formula, system, theory, remark, result
amorphous indium zinc oxide with an atomic In:Zn ratio of 1:2, "O atom (neighbours Zn at 1.94 Å (which has 4 O), Zn at 1.97 Å (4 O), Zn at 2.00 Å (4 O), In at 2.24 Å (6 O)), defect-free, melt-quenched sample 5, broadened by 1 eV, energy scale aligned to the experimental peak of ZnO", r2SCAN with half a core hole, such values missed their lab check; a learned potential made the glass, onset energy of the oxygen K-edge NEXAFS spectrum at the 0.25 Mb level 531.87 eV; center of mass of the O K-edge XAS spectrum between 528 and 548 eV 538.67 eV; energy position of peak 1 of 2 in the O K-edge X-ray absorption near-edge structure 536.4 eV; position of the 2nd of 2 oxygen K-edge absorption peaks 540.6 eV
amorphous In-Ga oxide (In:Ga = 1:2), "O atom (neighbours Ga at 1.82 Å (which has 4 O), Ga at 1.87 Å (4 O), In at 2.14 Å (5 O)), defect-free, quenched sample 7, 1 eV broadening, energy scale calibrated to ZnO's measured peak", LAK with a full core hole on r2SCAN geometries, such values missed their lab check; a learned potential made the glass, onset energy of the oxygen K-edge NEXAFS spectrum at the 0.25 Mb level 532.61 eV; center of mass of the O K-edge XAS spectrum between 528 and 548 eV 538.66 eV; energy position of peak 1 of 4 in the O K-edge X-ray absorption near-edge structure 534.2 eV; position of the 2nd of 4 oxygen K-edge absorption peaks 536.7 eV; O K-edge absorption peak energy (3rd of 4 peaks) 538.2 eV; energy position of peak 4 of 4 in the O K-edge X-ray absorption near-edge structure 540.3 eV
amorphous In-Ga-Zn oxide (In:Ga:Zn = 5:1:6), "O atom (neighbours In at 2.06 Å (which has 6 O), In at 2.08 Å (5 O), In at 2.14 Å (6 O); 3.62 Å from the defect) at an O vacancy (charge 0; the missing O was bonded to 4 Zn; nearest metals Zn at 1.5 Å, Zn at 1.6 Å, Zn at 1.7 Å, Zn at 2.9 Å and Zn at 3.2 Å), 1 eV broadening, energy scale calibrated to ZnO's measured peak", LAK with a full core hole on r2SCAN geometries, such values missed their lab check; a learned potential made the glass, onset energy of the oxygen K-edge NEXAFS spectrum at the 0.25 Mb level 531.34 eV; center of mass of the O K-edge XAS spectrum between 528 and 548 eV 538.33 eV; energy position of peak 1 of 2 in the O K-edge X-ray absorption near-edge structure 532.9 eV; position of the 2nd of 2 oxygen K-edge absorption peaks 537.5 eV
amorphous gallium zinc oxide with an atomic Ga:Zn ratio of 1:5, "O atom (neighbours Ga at 1.85 Å (which has 5 O), Zn at 1.89 Å (4 O), Zn at 1.97 Å (4 O), Zn at 2.14 Å (4 O)), defect-free, melt-quenched sample 6, broadened by 1 eV, energy scale aligned to the experimental peak of ZnO", LAK with a full core hole on r2SCAN geometries, such values missed their lab check; a learned potential made the glass, onset energy of the oxygen K-edge NEXAFS spectrum at the 0.25 Mb level 532.58 eV; center of mass of the O K-edge XAS spectrum between 528 and 548 eV 538.80 eV; energy position of peak 1 of 2 in the O K-edge X-ray absorption near-edge structure 535.5 eV; position of the 2nd of 2 oxygen K-edge absorption peaks 540.5 eV
amorphous In-Ga-Zn oxide (In:Ga:Zn = 2:1:1), "O atom (neighbours Ga at 1.80 Å (which has 4 O), In at 2.05 Å (6 O), In at 2.16 Å (6 O); 2.2 Å from the defect) at an O vacancy (charge +2; the missing O was bonded to 1 In and 2 Ga; nearest metals Ga at 2.3 Å, In at 2.5 Å, Ga at 2.6 Å, In at 3.1 Å and In at 3.6 Å), 1 eV broadening, energy scale calibrated to ZnO's measured peak", r2SCAN with half a core hole, such values missed their lab check; a learned potential made the glass, onset energy of the oxygen K-edge NEXAFS spectrum at the 0.25 Mb level 532.31 eV; center of mass of the O K-edge XAS spectrum between 528 and 548 eV 538.77 eV; energy position of peak 1 of 4 in the O K-edge X-ray absorption near-edge structure 534.8 eV; position of the 2nd of 4 oxygen K-edge absorption peaks 537.1 eV; O K-edge absorption peak energy (3rd of 4 peaks) 540.7 eV; energy position of peak 4 of 4 in the O K-edge X-ray absorption near-edge structure 545.3 eV
amorphous indium zinc oxide with an atomic In:Zn ratio of 2:1, "O atom (neighbours Zn at 2.00 Å (which has 4 O), Zn at 2.02 Å (5 O), In at 2.11 Å (6 O), In at 2.19 Å (6 O)), defect-free, melt-quenched sample 1, broadened by 1 eV, energy scale aligned to the experimental peak of ZnO", r2SCAN with half a core hole, such values missed their lab check; a learned potential made the glass, onset energy of the oxygen K-edge NEXAFS spectrum at the 0.25 Mb level 531.45 eV; center of mass of the O K-edge XAS spectrum between 528 and 548 eV 538.71 eV; energy position of peak 1 of 3 in the O K-edge X-ray absorption near-edge structure 532.8 eV; position of the 2nd of 3 oxygen K-edge absorption peaks 536.9 eV; O K-edge absorption peak energy (3rd of 3 peaks) 540.8 eV
amorphous gallium zinc oxide with an atomic Ga:Zn ratio of 1:2, "O atom (of a hydroxyl; neighbours Ga at 1.88 Å (which has 4 O), Zn at 1.98 Å (4 O); H at 1.037 Å; 1.04 Å from the defect) at interstitial H (charge +1; as a hydroxyl; nearest metals Ga at 2.3 Å, Zn at 2.4 Å, Ga at 2.4 Å, Ga at 2.6 Å and Zn at 2.7 Å), 1 eV broadening, energies calibrated against the measured ZnO peak", LAK with a full core hole on r2SCAN geometries, such values missed their lab check; a learned potential made the glass, onset energy of the oxygen K-edge NEXAFS spectrum at the 0.25 Mb level 533.59 eV; center of mass of the O K-edge XAS spectrum between 528 and 548 eV 539.63 eV; energy position of peak 1 of 3 in the O K-edge X-ray absorption near-edge structure 535.9 eV; position of the 2nd of 3 oxygen K-edge absorption peaks 539.8 eV; O K-edge absorption peak energy (3rd of 3 peaks) 545.3 eV
a-InGaZnO (In:Ga:Zn = 3:2:1), "O atom (neighbours Ga at 1.84 Å (which has 4 O), Ga at 1.86 Å (4 O), Zn at 2.13 Å (4 O), In at 2.62 Å (6 O)), defect-free, melt-quenched sample 3, broadened by 1 eV, energy scale aligned to the experimental peak of ZnO", r2SCAN with a full core hole, such values missed their lab check; a learned potential made the glass, onset energy of the oxygen K-edge NEXAFS spectrum at the 0.25 Mb level 532.47 eV; center of mass of the O K-edge XAS spectrum between 528 and 548 eV 538.71 eV; energy position of peak 1 of 3 in the O K-edge X-ray absorption near-edge structure 533.7 eV; position of the 2nd of 3 oxygen K-edge absorption peaks 536.4 eV; O K-edge absorption peak energy (3rd of 3 peaks) 546.1 eV
amorphous indium gallium oxide with an atomic In:Ga ratio of 1:5, "O atom (of a hydroxyl; neighbours Ga at 1.89 Å (which has 4 O), Ga at 2.03 Å (6 O); H at 0.974 Å; 0.97 Å from the defect) at interstitial H (charge +1; as a hydroxyl; nearest metals Ga at 2.3 Å, Ga at 2.5 Å, Ga at 2.5 Å, Ga at 2.7 Å and Ga at 3.2 Å), 1 eV broadening, energies calibrated against the measured ZnO peak", r2SCAN with half a core hole, such values missed their lab check; a learned potential made the glass, onset energy of the oxygen K-edge NEXAFS spectrum at the 0.25 Mb level 534.65 eV; center of mass of the O K-edge XAS spectrum between 528 and 548 eV 540.47 eV; energy position of peak 1 of 3 in the O K-edge X-ray absorption near-edge structure 538.0 eV; position of the 2nd of 3 oxygen K-edge absorption peaks 540.7 eV; O K-edge absorption peak energy (3rd of 3 peaks) 543.7 eV
amorphous InGaZnO4 (cooled at 3 K/ps), "O atom (neighbours Ga at 1.87 Å (which has 4 O), Zn at 1.99 Å (5 O), In at 2.22 Å (6 O), In at 2.29 Å (6 O)), defect-free, quenched sample 8, 1 eV broadening, energy scale calibrated to ZnO's measured peak", LAK with a full core hole on r2SCAN geometries, such values missed their lab check; a learned potential made the glass, onset energy of the oxygen K-edge NEXAFS spectrum at the 0.25 Mb level 532.53 eV; center of mass of the O K-edge XAS spectrum between 528 and 548 eV 538.62 eV; energy position of peak 1 of 4 in the O K-edge X-ray absorption near-edge structure 534.5 eV; position of the 2nd of 4 oxygen K-edge absorption peaks 537.0 eV; O K-edge absorption peak energy (3rd of 4 peaks) 540.6 eV; energy position of peak 4 of 4 in the O K-edge X-ray absorption near-edge structure 547.0 eV
amorphous Ga-Zn oxide (Ga:Zn = 2:1), "O atom (neighbours Ga at 1.82 Å (which has 4 O), Ga at 1.97 Å (5 O), Ga at 2.11 Å (5 O), Ga at 2.24 Å (5 O)), defect-free, quenched sample 5, 1 eV broadening, energy scale calibrated to ZnO's measured peak", r2SCAN with a full core hole, such values missed their lab check; a learned potential made the glass, onset energy of the oxygen K-edge NEXAFS spectrum at the 0.25 Mb level 532.43 eV; center of mass of the O K-edge XAS spectrum between 528 and 548 eV 538.94 eV; energy position of peak 1 of 4 in the O K-edge X-ray absorption near-edge structure 533.9 eV; position of the 2nd of 4 oxygen K-edge absorption peaks 535.5 eV; O K-edge absorption peak energy (3rd of 4 peaks) 539.1 eV; energy position of peak 4 of 4 in the O K-edge X-ray absorption near-edge structure 547.2 eV
a-InGaZnO (In:Ga:Zn = 2:2:1), "O atom (of a hydroxyl; neighbours Ga at 1.83 Å (which has 4 O), In at 2.18 Å (5 O); H at 0.986 Å; 0.99 Å from the defect) at interstitial H (charge +1; as a hydroxyl; nearest metals Ga at 2.3 Å, Ga at 2.5 Å, Zn at 2.6 Å, In at 2.7 Å and Zn at 3.2 Å), 1 eV broadening, energies calibrated against the measured ZnO peak", r2SCAN with a full core hole, such values missed their lab check; a learned potential made the glass, onset energy of the oxygen K-edge NEXAFS spectrum at the 0.25 Mb level 533.56 eV; center of mass of the O K-edge XAS spectrum between 528 and 548 eV 539.57 eV; energy position of peak 1 of 2 in the O K-edge X-ray absorption near-edge structure 534.7 eV; position of the 2nd of 2 oxygen K-edge absorption peaks 539.4 eV
a-InGaZnO (In:Ga:Zn = 2:1:3), "O atom (neighbours Zn at 1.92 Å (which has 4 O), In at 2.04 Å (5 O), In at 2.06 Å (6 O)), defect-free, melt-quenched sample 1, broadened by 1 eV, energy scale aligned to the experimental peak of ZnO", r2SCAN with a full core hole, such values missed their lab check; a learned potential made the glass, onset energy of the oxygen K-edge NEXAFS spectrum at the 0.25 Mb level 531.29 eV; center of mass of the O K-edge XAS spectrum between 528 and 548 eV 538.52 eV; energy position of peak 1 of 3 in the O K-edge X-ray absorption near-edge structure 534.6 eV; position of the 2nd of 3 oxygen K-edge absorption peaks 536.7 eV; O K-edge absorption peak energy (3rd of 3 peaks) 538.8 eV
amorphous In-Ga oxide (In:Ga = 2:1), "O atom (neighbours Ga at 1.90 Å (which has 5 O), Ga at 2.01 Å (5 O), In at 2.10 Å (6 O), In at 2.33 Å (6 O)), defect-free, quenched sample 8, 1 eV broadening, energy scale calibrated to ZnO's measured peak", r2SCAN with half a core hole, such values missed their lab check; a learned potential made the glass, onset energy of the oxygen K-edge NEXAFS spectrum at the 0.25 Mb level 532.45 eV; center of mass of the O K-edge XAS spectrum between 528 and 548 eV 539.02 eV; energy position of peak 1 of 3 in the O K-edge X-ray absorption near-edge structure 534.8 eV; position of the 2nd of 3 oxygen K-edge absorption peaks 541.6 eV; O K-edge absorption peak energy (3rd of 3 peaks) 547.1 eV
amorphous gallium zinc oxide with an atomic Ga:Zn ratio of 5:1, "O atom (neighbours Ga at 1.85 Å (which has 4 O), Ga at 1.91 Å (5 O), Ga at 1.95 Å (5 O)), defect-free, melt-quenched sample 5, broadened by 1 eV, energy scale aligned to the experimental peak of ZnO", r2SCAN with half a core hole, such values missed their lab check; a learned potential made the glass, onset energy of the oxygen K-edge NEXAFS spectrum at the 0.25 Mb level 532.93 eV; center of mass of the O K-edge XAS spectrum between 528 and 548 eV 539.43 eV; energy position of peak 1 of 3 in the O K-edge X-ray absorption near-edge structure 535.3 eV; position of the 2nd of 3 oxygen K-edge absorption peaks 542.6 eV; O K-edge absorption peak energy (3rd of 3 peaks) 544.6 eV
a-InGaZnO (In:Ga:Zn = 1:3:6), "O atom (neighbours Zn at 1.92 Å (which has 4 O), Zn at 1.94 Å (4 O), In at 2.02 Å (4 O)), defect-free, melt-quenched sample 7, broadened by 1 eV, energy scale aligned to the experimental peak of ZnO", LAK with a full core hole on r2SCAN geometries, such values missed their lab check; a learned potential made the glass, onset energy of the oxygen K-edge NEXAFS spectrum at the 0.25 Mb level 531.35 eV; center of mass of the O K-edge XAS spectrum between 528 and 548 eV 538.35 eV; energy position of peak 1 of 3 in the O K-edge X-ray absorption near-edge structure 533.3 eV; position of the 2nd of 3 oxygen K-edge absorption peaks 535.3 eV; O K-edge absorption peak energy (3rd of 3 peaks) 543.1 eV
amorphous indium zinc oxide with an atomic In:Zn ratio of 1:3, "O atom (neighbours Zn at 1.94 Å (which has 4 O), Zn at 2.00 Å (3 O), Zn at 2.00 Å (4 O), Zn at 2.13 Å (4 O); 2.59 Å from the defect) at an O vacancy (charge 0; the missing O was bonded to 4 Zn; nearest metals Zn at 1.6 Å, Zn at 1.8 Å, Zn at 1.9 Å, Zn at 2.1 Å and Zn at 3.5 Å), 1 eV broadening, energies calibrated against the measured ZnO peak", r2SCAN with a full core hole, such values missed their lab check; a learned potential made the glass, onset energy of the oxygen K-edge NEXAFS spectrum at the 0.25 Mb level 531.65 eV; center of mass of the O K-edge XAS spectrum between 528 and 548 eV 538.50 eV; energy position of peak 1 of 2 in the O K-edge X-ray absorption near-edge structure 534.8 eV; position of the 2nd of 2 oxygen K-edge absorption peaks 542.5 eV
amorphous In-Ga oxide (In:Ga = 3:1), "O atom (neighbours In at 2.14 Å (which has 5 O), In at 2.21 Å (5 O), In at 2.27 Å (5 O), In at 2.31 Å (6 O)), defect-free, quenched sample 6, 1 eV broadening, energy scale calibrated to ZnO's measured peak", r2SCAN with half a core hole, such values missed their lab check; a learned potential made the glass, onset energy of the oxygen K-edge NEXAFS spectrum at the 0.25 Mb level 531.08 eV; center of mass of the O K-edge XAS spectrum between 528 and 548 eV 538.25 eV; energy position of peak 1 of 3 in the O K-edge X-ray absorption near-edge structure 532.9 eV; position of the 2nd of 3 oxygen K-edge absorption peaks 537.5 eV; O K-edge absorption peak energy (3rd of 3 peaks) 542.7 eV
a-InGaZnO (In:Ga:Zn = 1:4:1), "O atom (neighbours Ga at 1.91 Å (which has 5 O), Ga at 1.97 Å (5 O), In at 2.12 Å (6 O)), defect-free, melt-quenched sample 8, broadened by 1 eV, energy scale aligned to the experimental peak of ZnO", r2SCAN with a full core hole, such values missed their lab check; a learned potential made the glass, onset energy of the oxygen K-edge NEXAFS spectrum at the 0.25 Mb level 532.21 eV; center of mass of the O K-edge XAS spectrum between 528 and 548 eV 538.80 eV; energy position of peak 1 of 4 in the O K-edge X-ray absorption near-edge structure 533.9 eV; position of the 2nd of 4 oxygen K-edge absorption peaks 536.4 eV; O K-edge absorption peak energy (3rd of 4 peaks) 541.8 eV; energy position of peak 4 of 4 in the O K-edge X-ray absorption near-edge structure 545.3 eV
amorphous gallium zinc oxide with an atomic Ga:Zn ratio of 1:1, "O atom (of a hydroxyl; neighbours Zn at 2.05 Å (which has 4 O), Ga at 2.08 Å (5 O), Zn at 2.15 Å (4 O); H at 0.978 Å; 0.98 Å from the defect) at interstitial H (charge +1; as a hydroxyl; nearest metals Zn at 2.4 Å, Ga at 2.4 Å, Zn at 2.4 Å, Ga at 2.6 Å and Zn at 3.0 Å), 1 eV broadening, energies calibrated against the measured ZnO peak", r2SCAN with half a core hole, such values missed their lab check; a learned potential made the glass, onset energy of the oxygen K-edge NEXAFS spectrum at the 0.25 Mb level 534.15 eV; center of mass of the O K-edge XAS spectrum between 528 and 548 eV 539.97 eV; energy position of peak 1 of 2 in the O K-edge X-ray absorption near-edge structure 539.1 eV; position of the 2nd of 2 oxygen K-edge absorption peaks 546.7 eV
a-InGaZnO (In:Ga:Zn = 10:1:1), "O atom (neighbours Ga at 1.87 Å (which has 4 O), Ga at 1.88 Å (4 O), In at 2.07 Å (4 O)), defect-free, melt-quenched sample 6, broadened by 1 eV, energy scale aligned to the experimental peak of ZnO", r2SCAN with half a core hole, such values missed their lab check; a learned potential made the glass, onset energy of the oxygen K-edge NEXAFS spectrum at the 0.25 Mb level 532.25 eV; center of mass of the O K-edge XAS spectrum between 528 and 548 eV 538.85 eV; energy position of peak 1 of 3 in the O K-edge X-ray absorption near-edge structure 535.8 eV; position of the 2nd of 3 oxygen K-edge absorption peaks 538.5 eV; O K-edge absorption peak energy (3rd of 3 peaks) 546.4 eV
a-InGaZnO (In:Ga:Zn = 1:3:2), "O atom (neighbours Ga at 1.84 Å (which has 4 O), Ga at 1.87 Å (4 O), In at 2.15 Å (5 O)), defect-free, melt-quenched sample 6, broadened by 1 eV, energy scale aligned to the experimental peak of ZnO", r2SCAN with a full core hole, such values missed their lab check; a learned potential made the glass, onset energy of the oxygen K-edge NEXAFS spectrum at the 0.25 Mb level 532.79 eV; center of mass of the O K-edge XAS spectrum between 528 and 548 eV 538.60 eV; energy position of peak 1 of 2 in the O K-edge X-ray absorption near-edge structure 534.3 eV; position of the 2nd of 2 oxygen K-edge absorption peaks 536.7 eV